HSE03 gives Bi₂Ca₃Ba₃SbH₃ [R32, No. 155] (under an applied pressure of 4 GPa) a frequency of the lowest Γ-point optical mode (negative values denote imaginary frequencies) of 44.67 1/cm. HSE predicts that HgPt₂La₂ [Immm, No. 71] (constrained to the La₂Pt₂Zn lattice) has a frequency of the lowest Γ-point optical mode (negative values denote imaginary frequencies) of 55.63 1/cm.